CeCo(PO4)2 (space group C2/m) by r2SCAN+U => formation energy -2.62 eV per atom